Calculated properties

β-WB (space group Cmcm), +0.75% uniaxial strain along [001] by rev-vdW-DF2 -> mean density of states in a window of roughly ±0.2 eV centred on E_F 0.397 states/eV per atom, ⟨v_F⟩ 6.689 10⁵ m/s
MoN4NbTi2 (space group P2/m, No. 10) by r2SCAN -> mean density of states in a window of roughly ±0.2 eV centred on E_F 0.434 states/eV per atom
Ga4P3N (space group P-43m) by PBE+D2 (remark: doubtful) -> mean density of states in a window of roughly ±0.2 eV centred on E_F 0.021 states/eV per atom
As3BiGa4 (space group Pmm2, No. 25), (001) in-plane biaxial strain of -0.75% by LAK -> mean density of states in a window of roughly ±0.2 eV centred on E_F 0.005 states/eV per atom
AgBr2F2Sb (space group P4mm, No. 99), (001) in-plane biaxial strain of +0.5% by PBE+D3(BJ) -> mean density of states in a window of roughly ±0.2 eV centred on E_F 0.079 states/eV per atom, strain energy 0.091 meV/atom, average in-plane stress (tensile positive) 0.269 GPa
Sc2VN3 (space group P-3m1), +3.6% uniaxial strain along [11-20] by r2SCAN -> mean density of states in a window of roughly ±0.2 eV centred on E_F 0.281 states/eV per atom
CoPd2PtSi4 (space group Pm, No. 6), +0.75% strain applied along the [001] axis by revPBE -> mean density of states in a window of roughly ±0.2 eV centred on E_F 0.269 states/eV per atom
EuGeP2 (space group P3m1, No. 156) by PBEsol (remark: doubtful) -> mean density of states in a window of roughly ±0.2 eV centred on E_F 1.118 states/eV per atom, spin polarization near E_F 75.03 %
SeSnTe (space group P3m1, No. 156), (0001) in-plane biaxial strain of -2% by PBE+D3(BJ) -> mean density of states in a window of roughly ±0.2 eV centred on E_F 0.461 states/eV per atom, ⟨v_F⟩ 5.702 10⁵ m/s, strain energy 1.404 meV/atom, average in-plane stress (tensile positive) -0.268 GPa
CeHgPd (space group P-62m, No. 189) by PBEsol -> mean density of states in a window of roughly ±0.2 eV centred on E_F 2.623 states/eV per atom, spin polarization near E_F 50.37 %, largest local magnetic moment (spin contribution) 0.390 μ_B
AlCu (space group Pmmn, No. 59) by PBEsol -> mean density of states in a window of roughly ±0.2 eV centred on E_F 0.254 states/eV per atom, ħω_p (directional average) 6.664 eV, direction-averaged resistivity scaling figure of merit (ρ_0λ) 11.25 10⁻¹⁶ Ω m²
Cu3Mn2 (space group C2/m, No. 12), +3% (001) biaxial strain, out-of-plane dimension fixed by PBEsol -> mean density of states in a window of roughly ±0.2 eV centred on E_F 0.714 states/eV per atom, spin polarization near E_F -40.92 %, largest local magnetic moment (spin contribution) 3.278 μ_B, strain energy 16.42 meV/atom, average in-plane stress (tensile positive) 7.343 GPa